Calculated properties

According to rev-vdW-DF2, an ordered monolayer of the thiol C18H38S (R-SH → RS* + H*, R = octadecyl, H* on a surface anion) on ZrO2(001) (monoclinic, clean surface) (surface density 3.73 molecules per nm², 1 in each cell) (remark: this kind of calculation missed its lab check) has a height of the monolayer's topmost atom above that of the uncoated surface, excluding hydrogen atoms of 16.1 angstrom.